Simulation summary

CdRbSbBr2Cl4 in C2 by optPBE-vdW → mixing enthalpy with respect to P312 RbCdSbCl6 and P312 RbCdSbBr6 -1.420 meV per atom